With RPBE, we obtain for C2H2 adsorbed on the clean W(110) surface (non-dissociative adsorption, θ = 0.88 nm⁻²) a shortest bond from adsorbate C to surface W of 2.17 Å.